Simulation summary

## 4H-silicon carbide, F_C-V_C complex, 4H polytype, charge +2, spin 1/2, on the quasi-cubic site of C and the quasi-cubic site of C, about C1 symmetry
r²SCAN on HSE06 geometries results
integrated spin density summed over all C sites: 0.34 electrons
integrated spin density summed over all F sites: 0.00 electrons
integrated spin density summed over all Si sites: 0.66 electrons